DD-PBE0 on HSE06 geometries run on monoclinic ZrO2 (P21/c), Sc on Zr's site next to a vacancy of O, charge +2, spin 1/2, on the O site with 3 Zr at a mean 2.09 Å, about C1 symmetry, nucleus: Zr with 6 O at 2.03 to 2.26 Å, 3.61 Å from the atom with the most spin (remark: the isotropic part lacks core polarization) finished: ⁹¹Zr dipolar hyperfine term T (A∥ = a_iso + 2T) = -0.31 MHz
PBEsol on HSE06 geometries run on ordered Hf0.5Zr0.5O2 (Pc), nitrogen–gallium defect pair (N_{O}–Ga_{Hf}), polar orthorhombic phase, Hf and Zr in alternate (001) planes, charge +3, spin 1/2, on the O site with 1 Hf and 2 Zr at a mean 2.11 Å, about C1 symmetry, nucleus: Zr with 7 O at 2.03 to 2.36 Å, 3.31 Å from the atom with the most spin (remark: the isotropic part lacks core polarization) finished: ⁹¹Zr dipolar hyperfine term T (A∥ = a_iso + 2T) = -2.22 MHz